DFT results

Calculations on a (101) film of La2PdGa10 (about 13 Å thick (on the ordered crystal's own axes)) with r2SCAN yield a work function of 4.1 eV. Calculations on the (10-10) Ta2CoAl3 surface (space group P63/mmc) (13.2 Å thick) with HSE06 yield a work function of 4.1 eV. With HSE12, we obtain for a (100)-oriented film of CaRuP (~12 Å thick, indexed on the ordered crystal's axes, outermost Ca replaced by La) a work function of 2.7 eV. With TM, we obtain for the (10-10) HfZrSn surface (space group P-62m) (6.7 Å thick) a work function of 4.0 eV. Calculations on a (0001)-oriented film of Rh2In3 (ca. 11 Å thick, outermost indium exchanged for cadmium) with HSE06 yield a work function of 3.7 eV. Calculations on the (100) Ti2Pt3Zn surface (space group C2/m) (8.2 Å thick) with HSE06 yield a work function of 4.1 eV. With HSE06, we obtain for the (110) Zr2AuB2 surface (space group Cmmm) (6.1 Å thick) a work function of 3.1 eV. With HSE06, we obtain for the (110) surface of Ti3SiO (space group Cmcm) (6.0 Å film) a work function of 3.5 eV. With MS-PBEl, we obtain for the (11-20) Hf3C2 surface (space group R-3m) (9.8 Å thick) a work function of 3.1 eV. Calculations on the (100) surface of SrNiGe3 (space group I4mm) (8.7 Å film) with HSE06 yield a work function of 3.9 eV. Calculations on a (100)-oriented film of CaMg2Cu4 (~8 Å thick, indexed on the ordered crystal's axes, outermost Cu replaced by Au) with r2SCAN yield a work function of 4.2 eV. With HSE12s, we obtain for the (100) SrMnNiGe2 surface (space group I-4m2) (4.1 Å thick) (remark: doubtful) a work function of 3.1 eV. With r2SCAN+SOC, we obtain for the (100) Ag4Zn surface (space group C2/m) (9.5 Å thick) a work function of 4.0 eV. Calculations on the (100) HfZrMo surface (space group I4mm) (6.7 Å thick) with HSE06 (remark: doubtful: the cells may differ in a second way, such as a distortion that only some of them made, so their differences needn't come from the stated change) yield a work function of 3.3 eV. Calculations on the (010) RuNi5 surface (space group Pmmn) (15.0 Å thick) with PBEsol yield a work function of 4.9 eV. With r2SCAN, we obtain for a (100)-oriented film of HfPd2Cu (~8 Å thick ({110} of the parent tetragonal lattice)) a work function of 4.3 eV. Calculations on Se substituting for Cl in a sheet of ZrBrCl (25% Se) with TM (remark: doubtful) yield a work function of 4.7 eV. With r2SCAN+rVV10, we obtain for the (110) NiAu2Zn surface (space group P4mm) (6.0 Å thick) a work function of 5.0 eV. With r2SCAN+rVV10, we obtain for the (110) Zr2Ti3Ni2 surface (space group C2/m) (14.3 Å thick) a work function of 3.9 eV. With HISS, we obtain for the (010) Bi3TeSe3 surface (space group P21/m) (4.0 Å thick) (remark: doubtful: this k-mesh is coarse for a metal) a work function of 4.6 eV. Calculations on the (110) Sc5MnCu4 surface (space group P4/mmm) (6.7 Å thick) with r2SCAN yield a work function of 3.5 eV. Calculations on the (11-20) Mg2InN surface (space group P63/mmc) (4.8 Å thick) with r2SCAN yield a work function of 4.1 eV. Calculations on a (010)-oriented film of CoPt3Ni3 (~7 Å thick, indexed on the ordered crystal's axes, outermost Pt replaced by Au) with PBEsol yield a work function of 5.1 eV. Calculations on the (110) CoNi3Al3 surface (space group Imm2) (10.5 Å thick) with PBEsol yield a work function of 4.7 eV.